rhombohedral BaTiO3 [R3m] by PW91 (remark: doubtful) → hole mass (harmonic mean over directions) 1.177 m_e
Co3 Fe2 Ni1 [P3m1, trigonal] by DFT (LDA) → density of states within about 0.2 eV of the Fermi level 1.229 states/eV per atom, spin polarisation near the Fermi level -59.10 %, largest spin moment on one atom 2.474 μB
ScGe2SbS5 [P3m1] by PBE0 → calculated band gap 1.66 eV
C1 Nb2 O1 [R-3m, rhombohedral] by SevenNet-l3i5 (machine-learned potential) → elastic constant C44 16.43 GPa, Poisson's ratio (Hill average) 0.411, longitudinal speed of sound in a polycrystal 5.009 km/s, transverse speed of sound in a polycrystal 1.949 km/s, elastic Debye temperature 290.7 K
CoCuAl2 [P4/mmm] by DFT (LDA) → density of states within about 0.2 eV of the Fermi level 0.483 states/eV per atom, mean Fermi velocity 4.477 10⁵ m/s
Cu2 Ga1 O4 Sc1 [P-3m1, trigonal] by DFT-PBE → bulk modulus 138 GPa
Ba1 Nb2 O6 Sr1 [Fm-3m, cubic] by DFT-PBEsol → formation energy -2.99 eV/atom
N2 Nb1 Ta1 [P321, trigonal], uniaxial strain ε = +0.75% along [1-100] by DFT-PBEsol → mean transverse strain -0.194 %
Mo2Ru3Co [Cm], +2.4% uniaxial strain along [010], other dimensions held by DFT-PBE → calculated band gap 0.00 eV
Ca2 O6 Pb1 Sn1 [P4/mmm, tetragonal] by DFT-PBEsol → volume 13.9 Å³/atom
KHClF [Ima2] by DFT-PBEsol → volume 19.1 Å³/atom
Ba1 O9 Sr2 Ti3 [P-3m1, trigonal], (0001) biaxial strain, ε = -0.5% by DFT-r2SCAN → lattice constant a 5.549 Å, lattice constant c 6.844 Å, density 5.460 g/cm³, mean distance to the nearest neighbour 2.124 Å, shortest distance from O to its first shell of neighbours 1.964 Å, longest distance from O to its first shell of neighbours 1.971 Å
ScGa3O6 [Cm] by MACE-MPA-0 (machine-learned potential) → volume 10.9 Å³/atom
S3 Se1 W2, 2D sheet, strained -1% along both in-plane axes by DFT-PBE → calculated smallest direct gap 1.820 eV
zincite (ZnO), ε = +2.4% along [0001], all other strain components zero by DFT-PBE → lowest optical phonon at the zone centre (negative if imaginary) 92.25 cm⁻¹
Al1 Ga2 N4 Y1 [P-42m, tetragonal] by SevenNet-l3i5 (machine-learned potential) → shear modulus (Hill average) 51.85 GPa, Young's modulus (Hill average) 139.9 GPa, elastic constant C11 203.2 GPa, elastic constant C12 132.9 GPa, elastic constant C13 130.0 GPa, elastic constant C33 194.5 GPa